Formula & Symmetry & System & Functional & Remark & Result \\
\hline
ordered Mg$_{0.5}$Zn$_{0.5}$S & Pnma & (001)-oriented surface, film 13.7 angstroms in thickness & r2SCAN+D3(BJ) & - & calculated minimum direct band gap 2.875 eV \\
Al$_{5}$NP$_{3}$As & Imm2 & (010)-oriented surface, film 7.5 angstroms in thickness & HSE12 & - & calculated minimum direct band gap 2.082 eV \\
NaSrBi & P-62m & (10-10) surface, 21.6 Å film & WC & - & calculated minimum direct band gap 0.332 eV \\
Ag$_{2}$InBS$_{4}$ & I$\bar{4}$ & (100)-oriented surface, film 13.9 angstroms in thickness & HISS & - & calculated minimum direct band gap 2.864 eV \\
GaS$_{2}$ & P$\bar{1}$ & sheet, number of layers: 2 & HSE06+D3 & - & calculated minimum direct band gap 2.236 eV; directionally averaged hole effective mass (harmonic mean) 2.386 m0 \\
K2AgVS4 & Fddd & (010) surface, 6.4 Å film & HSE & - & calculated minimum direct band gap 2.400 eV \\
MgZrNi$_{2}$Bi$_{2}$ & I$\bar{4}$2d & (110)-oriented surface, film 4.4 angstroms in thickness & LDA & - & calculated minimum direct band gap 0.322 eV \\
ordered Mg$_{0.2}$Cd$_{0.8}$S$_{0.6}$Se$_{0.4}$ & R3m & (11$\bar{2}$0)-oriented surface, film 6.3 angstroms in thickness & MS0 & - & calculated minimum direct band gap 2.215 eV \\
tetragonal NaBH$_{4}$ & P4$_{2}$/nmc & (001)-oriented surface, film 11.6 angstroms in thickness & GW (G₀W₀@r2SCAN) & doubtful & calculated minimum direct band gap 9.256 eV \\
ordered Cs$_{0.2}$Rb$_{0.8}$Br & I4/mmm & (001)-oriented surface, film 17.3 angstroms in thickness & HISS+SOC & - & calculated minimum direct band gap 5.620 eV \\
CaPdSeO$_{6}$ & P312 & - & HSE & - & calculated minimum direct band gap 3.632 eV; directionally averaged hole effective mass (harmonic mean) 2.897 m0 \\
ordered Sn$_{0.25}$Si$_{0.75}$ & Pmmn & (100)-oriented surface, H-terminated 10.1 Å slab & HISS+SOC & - & calculated minimum direct band gap 1.980 eV \\